MgSc₄Ag₅(110) slab in P4/mmm, tetragonal, 9.4 Å thick film by LDA (remark: doubtful: it includes the strain energy of another functional's geometry) -> surface energy 1.3 J/m²
CaYNi₂As₂ in P6₃/mmc, hexagonal, Ni-site Zn, 1/12 substitution by r2SCAN+rVV10 -> density of states within about 0.4 eV of the Fermi level 0.449 states/eV per atom
Cd₅S₃Te₂ in Cm, monoclinic by r²SCAN -> calculated widest gap near the Fermi level 0.916 eV, calculated gap between filled and empty levels 0.916 eV; vs experiment: CdS0.6Te0.4 (alloy): optical gap = 1.54 eV (film, direct allowed transition, Tauc plot)
Rh₅Co₈Ni₃ in P3m1, trigonal by GGA-PBEsol -> density of states within about 0.4 eV of the Fermi level 1.177 states/eV per atom, spin polarisation near the Fermi level -28.21 %, largest spin moment on one atom 1.855 μB
CsRbV₂N₄ in F-43m, cubic by GGA-PBEsol -> bulk modulus 112 GPa
Ti5In4, (110) film, about 7 Å thick by GGA-PBEsol -> density of states within about 0.2 eV of the Fermi level 1.341 states/eV per atom
MgCd5Se4Te2 in P3m1, Bi substituting for Se (site 3 of 4), 1 in 12 by HSE12s (remark: doubtful: a missing or small moment may come from starting with too little spin, or none) -> calculated widest gap near the Fermi level 1.137 eV, net spin moment of the cell 0.000 μB, largest spin moment on one atom 0.001 μB
Fe₆BGe₂ in P-62m, hexagonal, neutral vacancy on the Ge sublattice, simulation box of 27 atoms by r²SCAN -> density of states within about 0.4 eV of the Fermi level 0.524 states/eV per atom, spin polarisation near the Fermi level -57.15 %, net spin moment of the cell 42.74 μB, largest spin moment on one atom 2.684 μB
BaPtBiO6 in P312 by HSE03+SOC -> density of states within about 0.4 eV of the Fermi level 0.298 states/eV per atom
Sc₅Si₃ in P6₃/mcm, hexagonal, Sc-site Sn (15-fold site), 1/20 substitution by HSE06 (remark: doubtful: it includes the strain energy of another functional's geometry) -> substitution energy 1.7 eV
Ga₂B₄As₃Sb₃ in P3m1, trigonal, neutral vacancy on the As sublattice (next to 1 B), 36-atom supercell, referenced to the pure elements by SevenNet-l3i5 (machine-learned potential) -> formation energy 1.3 eV
In₂Al₃Sb₅(100) slab in Imm2, orthorhombic, 8.9 Å thick film by HSE06 -> surface energy 0.5 J/m²